Calculated properties

crystal & space group & case & method & result \\
\hline
orthorhombic ordered AlSb0.75As0.25 & Amm2, orthorhombic & +0.8% biaxial strain in the (001) plane & DFT-PBE & ΔE vs. the undeformed cell 0.910 meV/atom; mean in-plane stress (negative in compression) 0.655 GPa \\
Ba3GeO5 & I4/mcm & +1% biaxial strain in the (001) plane & DFT-PBE & ΔE vs. the undeformed cell 0.847 meV/atom; mean in-plane stress (negative in compression) 0.837 GPa \\
rhombohedral YBiTe3 & R3m, rhombohedral & +1.6% biaxial strain in the (0001) plane & MACE-MPA-0+D3(BJ) (machine-learned potential) & ΔE vs. the undeformed cell 3.335 meV/atom; mean in-plane stress (negative in compression) 0.988 GPa \\
monoclinic ordered Hf0.25Zr0.75Se2 & C2/m, monoclinic & +5.4% shear strain between [100] and [010] & PET-OMat-S (machine-learned potential) & ΔE vs. the undeformed cell 12.59 meV/atom; shearing stress 2.865 GPa \\